Computed values

bare W(110) versus amorphous Si3N4 with 4.3 NH2 and 4.3 NH per nm², initial uptake of Mo(CO)6 after the inhibitor acetic acid (100 Pa; a layer with a one-molecule gap in each cell wherever it stays), precursor partial pressure 10 Pa
functional: transition-state theory on optB88-vdW//r2SCAN+rVV10 (no better than guessing on published processes)
remark: r2SCAN+rVV10 missed its lab check on sticking probabilities; first steps on ideal surfaces, not a film's selectivity; one patch of a glass that a learned potential made; the slab has a lower form; this approach missed its lab check on selectivity; uptake on W(110) may be too low
log10 of the W(110)/Si3N4 uptake rate ratio at 150 °C: -15.4
log10 of the W(110)/Si3N4 uptake rate ratio at 250 °C: -13.0
log10 of the W(110)/Si3N4 uptake rate ratio at 350 °C: -11.4